Calculations on Rh5Nb4Ta (P4/mmm) with r²SCAN yield an interband contribution to ε_2 at 3 eV of 19 and an interband contribution to ε_2 at 5 eV of 15. With r²SCAN+U, we obtain for NaFe3V3O12 (P1) a total magnetic moment per atom of 0.0 μB/atom. Calculations on Zn6La5Ba (Cmmm) with r²SCAN yield a bulk modulus B of 43 GPa. Calculations on AuAg2Sr2 (C2/m) with r²SCAN yield a DOS at the Fermi level (SOC included) of 0.44 per eV per atom. With r²SCAN, we obtain for Ga6AgCa (P4/mmm) an E_f of -0.2 eV per atom. With r²SCAN, we obtain for AlZnCu2Pt2Ti2 (P-4m2) an elastic modulus c11 of 265 GPa, an elastic modulus c12 of 97.1 GPa, an elastic modulus c13 of 168 GPa, an elastic modulus c33 of 193 GPa, an elastic modulus c44 of 80.7 GPa and an elastic modulus c66 of 11.3 GPa. Calculations on NiPrC2 (Amm2) with r²SCAN yield a width of the hyperbolic frequency range of 0.36 eV and a mean interband ε″ (800–2500 nm) of 6.7. With r²SCAN+rVV10, we obtain for C4H9CaCl2N3O11 (P-1) an energy separation ΔE to the next valence band of 0.04 eV.